Simulation summary

HSE06 predicts that Cr3Se8 (space group R-3) has a calculated minimum direct energy gap of 1.13 eV.

r2SCAN+rVV10 predicts that La6Ge2Te3S (space group C2/m) has a La–Ge nearest-neighbor distance of 2.99 Å, a La–S nearest-neighbor distance of 3.04 Å and a La–Te nearest-neighbor distance of 3.27 Å.

r2SCAN predicts that Ti5AlSn3 (space group P63/mcm) has a Ti 3d electron count per atom (filled states) of 3.0, a normalized first moment of the occupied Ti 3d projected density of states about EF of -1.46 eV, an Al 3p electron count per atom (filled states) of 2.3, a normalized first moment of the occupied Al 3p projected density of states about EF of -3.24 eV, a Sn 5s electron count per atom (filled states) of 1.4 and a normalized first moment of the occupied Sn 5s projected density of states about EF of -7.94 eV.

r2SCAN gives Zr2IrPt (space group Pmc21) a reflectance trough wavelength of 670 nm and a minimum reflectance of the dip of 47 %.

r2SCAN+U predicts that LiFePtO4 (space group Imma) has an effective mass of electrons of 2.50 m0.

r2SCAN predicts that Sc4SnGe2 (space group I-42d) has an absorption cross section per particle volume (C_abs/V) for a small sphere immersed in water, 400 to 700 nm of 15 μm²/μm³ and an absorption cross section per particle volume (C_abs/V) for a small sphere immersed in water, 700 to 1350 nm of 4.8 μm²/μm³.

r2SCAN gives SrMgRh2Ga2 (space group P-3m1) a resistivity–mean free path product along the worst axis of 81.3 ×10⁻¹⁶ Ω m².

r2SCAN+U predicts that Sr2MnZrO6 (space group Fm-3m) has a maximum integrated spin magnetization within an atomic sphere of 2.56 μ_B.

r2SCAN gives Mg2Pd8Zn (space group P4/mmm) a Zn NQCC (absolute value) of 4.99 MHz and a Zn NQR frequency ν_NQR (highest line) of 1.50 MHz.

r2SCAN+rVV10 gives C10H8Cl2I2N2Pt (space group C2/c) an I NQCC (absolute value) of 1923 MHz, an I NQR frequency ν_NQR (highest line) of 576 MHz, a Vzz at the Cl nucleus of 20.5 ×10²¹ V/m², an asymmetry parameter of the electric field gradient at Cl of 0.08, a Cl NQCC (absolute value) of 40.5 MHz and a Cl NQR frequency ν_NQR (highest line) of 20.3 MHz.

r2SCAN+rVV10 shifted to the HSE06 gap gives C10H12MnN2O8S2 (space group P21/c) a zero-frequency electronic refractive index of 1.69, a high-frequency dielectric constant of 2.87, a n(589 nm) of 1.72, a Δn(λ → ∞) of 0.235, a refractive-index anisotropy at 589 nm of 0.257 and an Abbe number Vd of 36.

r2SCAN gives Li2La3In4 (space group C2/m) an average Li Bader charge of 0.84 e, an average La Bader charge of 1.17 e and an average In Bader charge of -1.30 e.

r2SCAN+U gives CdSnVF6 (space group P-31c) a DOS effective mass md* of the conduction band of 0.48 m0, a 300 K effective density of conduction-band states NC of 8.3e+18 cm⁻³, an energy distance to the next-lowest conduction band with the same spin orientation of 0.96 eV, an energy distance to the bottom of the conduction band of opposite spin of 0.06 eV, a valence band DOS mass of 23 m0 and an effective density of states in the valence band at 300 K of 2.7e+21 cm⁻³.

r2SCAN predicts that the 99Ru Mössbauer spectrum of Sr2Ru2P2N (space group C2/m) has a Ru Mössbauer shift δ (w.r.t. Ru metal) of -0.24 mm/s, a ruthenium nuclear quadrupole coupling e²Qq of 0.14 mm/s, a Vzz at the Ru nucleus of 1.75 ×10²¹ V/m² and an asymmetry parameter of the electric field gradient at Ru of 0.83.

r2SCAN gives La2Pd3ZnSb4 (space group P-4m2) a spectral reflectance R(λ) at 450 nm of 51 %, a spectral reflectance R(λ) at 550 nm of 50 %, a spectral reflectance R(λ) at 633 nm of 50 % and a spectral reflectance R(λ) at 650 nm of 50 %.

r2SCAN predicts that CrRuP (space group Pnma) has a stiffness coefficient c44 of 113 GPa, a stiffness coefficient c55 of 127 GPa and a stiffness coefficient c66 of 103 GPa.

r2SCAN gives Ta2V3B2 (space group C2/m) a Vzz at the Ta nucleus of -5.64 ×10²¹ V/m², an asymmetry parameter of the electric field gradient at Ta of 0.87, a Ta NQCC (absolute value) of 432 MHz, a Ta NQR frequency ν_NQR (highest line) of 85.1 MHz, a Vzz at the B nucleus of 0.28 ×10²¹ V/m² and an asymmetry parameter of the electric field gradient at B of 0.35.

r2SCAN gives CeFeH5 (space group Immm) an interband part of Im ε(ω) at a photon energy of 0.5 eV of 0.56, an interband part of Im ε(ω) at a photon energy of 0.75 eV of 2.1, an interband part of Im ε(ω) at a photon energy of 1 eV of 2.1, an interband part of Im ε(ω) at a photon energy of 1.25 eV of 4.8, an interband part of Im ε(ω) at a photon energy of 1.5 eV of 6.5 and an interband part of Im ε(ω) at a photon energy of 2 eV of 6.7.

r2SCAN gives GaCr3HfSe8 (space group R3m) a mean atomic volume of 23 Å^3/atom.

r2SCAN+U shifted to the HSE06 gap gives La2CoPdO6 (space group R-3) a zero-frequency electronic refractive index of 2.65, a high-frequency dielectric constant of 7.04, a n(589 nm) of 3.05, a Δn(λ → ∞) of 0.071, a refractive-index anisotropy at 589 nm of 0.062 and an energy at which direct absorption first reaches 1 per micrometre of 2.51 eV.

r2SCAN predicts that Eu2Mg3H10 (space group C2/m) has a b-axis electron effective mass of 0.52 m0, an electron effective mass at 10° from the normal to the bc plane of 0.67 m0 and a me* at 10° from c of 1.1 m0.

r2SCAN gives CaAg2Ga (space group Pnma) an interband part of Im ε(ω) at a photon energy of 3 eV of 7.8 and an interband part of Im ε(ω) at a photon energy of 5 eV of 4.7.

HSE06 predicts that RbU(BO3)2 (space group R-3) has a maximum absolute local magnetic moment on U (atomic-sphere integration) of 0.89 μ_B.

r2SCAN+rVV10 predicts that CuScCl4 (space group C2/c) has a Vzz at the Cu nucleus of -8.00 ×10²¹ V/m², an asymmetry parameter of the electric field gradient at Cu of 0.26, a Cu NQCC (absolute value) of 42.6 MHz, a Cu NQR frequency ν_NQR (highest line) of 21.5 MHz, a Vzz at the Sc nucleus of 0.41 ×10²¹ V/m² and an asymmetry parameter of the electric field gradient at Sc of 0.63.

r2SCAN+rVV10 gives BaPd2SnBi (space group P21/m) a Ba 5p electron count per atom (filled states) of 6.0, a normalized first moment of the occupied Ba 5p projected density of states about EF of -13.67 eV, a Pd 4d electron count per atom (filled states) of 9.4, a normalized first moment of the occupied Pd 4d projected density of states about EF of -3.08 eV, a Sn 5s electron count per atom (filled states) of 1.5 and a normalized first moment of the occupied Sn 5s projected density of states about EF of -7.54 eV.

r2SCAN predicts that LaPdGa3Ge (space group I4mm) has a mean atomic volume of 20 Å^3/atom.

r2SCAN predicts that LaAu6Ga4 (space group P-6m2) has an average volume of lanthanum atoms by Bader partitioning of 22.1 Å³, an average volume of gold atoms by Bader partitioning of 21.6 Å³ and an average volume of gallium atoms by Bader partitioning of 13.5 Å³.

r2SCAN shifted to the HSE06 gap gives BeSb2O6 (space group P42/mnm) an energy at which direct absorption first reaches 1 per micrometre of 4.31 eV, a calculated optical absorption onset relative to Eg of 0.85 eV, an energy at which direct absorption first reaches 10 per micrometre of 5.37 eV, an α_direct at λ = 589 nm of 0.00 per μm and a photovoltaic efficiency limit of a 0.5 μm film from direct optical transitions of 0.0 %.

r2SCAN predicts that Ca2Ir3PdAs4 (space group P-4m2) has an interband part of Im ε(ω) at a photon energy of 3 eV of 8.1 and an interband part of Im ε(ω) at a photon energy of 5 eV of 6.8.

r2SCAN predicts that CaAu4Al4 (space group P42/nmc) has an electronic density of states at the Fermi level N(EF) of 0.32 per eV per atom.

r2SCAN+rVV10 gives HgInAlSe4 (space group I-4) a formation enthalpy of -0.7 eV per atom.

r2SCAN predicts that YPt2ZnAl (space group I-4m2) has a width of the hyperbolic region of 0.00 eV and an average interband contribution to Im(ε) in the 800–2500 nm range of 38.